DFT results

Formula & Space group & System & Functional & Remark & Highest power factor over relaxation time (300 K) [×10¹⁰ W/(m K² s)] & Highest power factor over relaxation time (600 K) [×10¹⁰ W/(m K² s)] & Highest power factor over relaxation time (900 K) [×10¹⁰ W/(m K² s)] \\
\hline
BiSb₃Te₃S₃ & Cm, monoclinic & holes & r²SCAN + spin-orbit coupling & The undoped crystal's own electrons and holes change the coefficient by 10 μV/K or more up to 10¹⁸ per cm³ at 300 K, up to 10¹⁹ at 600 K and up to 10¹⁹ at 900 K, and the second set's often at heavier doping and lower temperature too. Those values hang on the gap, and on giving electrons and holes the same relaxation time. r2SCAN usually makes a gap too narrow. HSE06 gives these bands a gap of 0.27 eV & 12 & 27 & 40 \\